DFT results

PET-MAD-S 1.6 (machine-learned potential) predicts that YAg$_{2}$In$_{4}$ intermetallic (space group P4/mmm) has a shear modulus (VRH average) of 26.24 GPa, a Young's modulus (Voigt–Reuss–Hill average) of 68.66 GPa, an elastic stiffness c11 of 93.98 GPa, an elastic stiffness c12 of 31.30 GPa, an elastic stiffness c13 of 49.08 GPa and an elastic stiffness c33 of 93.55 GPa.

M06-HF predicts that Cs$_{2}$YbCl$_{4}$ (cesium ytterbium chloride) (space group I4/mmm) (at 4.5 GPa) (remark: 4f levels left out) has a calculated direct band gap of 11.27 eV.